formula, case, method, remark, "ΔE_seg, 5th atomic layer → surface layer (< 0 if favourable) [eV]", "E_seg (atomic layer 5 → 2, negative = favorable) [eV]", segregation energy E_seg in the third atomic layer relative to the fifth (negative if favourable) [eV], ΔE_seg from layer 5 to layer 4 (negative values favour segregation) [eV]
clean GaN (11-20) facet, "neutral Be atom on Ga's site, in-plane supercell area 1.14 nm²", RPBE//r²SCAN+rVV10, r2SCAN+rVV10 missed its lab check; may include the trapping of the dopant's carrier, -0.67, -0.15, -0.04, -0.02